At the r2SCAN meta-GGA level, a Si vacancy near the interface of SiO2 on Si(111) (4.9 Å into the Si from interface 1, at a site bonded to 4 Si) (remark: one site in one model; one charge is only metastable; a nearby site is lower; a lower state of another sort isn't counted; the same calculation in HSE06 missed its lab check) shows a Fermi energy relative to the Si VBM at which charge states +1 and 0 are equally stable of -0.14 eV. According to HSE06 hybrid DFT, Si on Al's site near the interface of Al2O3 on Si(001) (1.6 Å into the amorphous Al2O3 from interface 2, the lower (001) face of Si against Al2O3, at a site bonded to 4 O) (remark: one site in one model; one charge is only metastable; the glass itself may hold the carrier; this method missed its lab check) has a Fermi energy relative to the Si VBM at which charge states +1 and -1 are equally stable of 1.55 eV, a depth of the (+1/-1) transition level below the Si conduction band edge of -0.43 eV, a (+1/-1) charge transition level above the VBM of amorphous Al2O3 of 4.85 eV and a depth of the (+1/-1) defect level below the conduction band edge of amorphous Al2O3 of 0.59 eV. At the TASK level, an interstitial O atom near the interface of a HfSiO4 layer on Si(001) (HfSiO4 on the lower Si(001) face, interface 2, 0.5 Å into the Si, bonded to 3 Si for q = +2, to 2 Si for q = -2) (remark: one site in one model; one charge is only metastable; its rebonding leaves an atom further out short of a bond; the same calculation in HSE06 missed its lab check) shows a Fermi energy relative to the Si VBM at which charge states 0 and -1 are equally stable of 3.84 eV and a Fermi energy relative to the Si VBM at which charge states 0 and -2 are equally stable of 2.32 eV. According to r2SCAN meta-GGA, substitutional Pt on the Si site with added H near the Si4O5N2/Si(001) interface (at a depth of 3.4 Å in the Si from interface 1) (remark: one site in one model; one charge is only metastable; not checked against measurements) has a Fermi energy relative to the Si VBM at which charge states -1 and -2 are equally stable of 1.09 eV.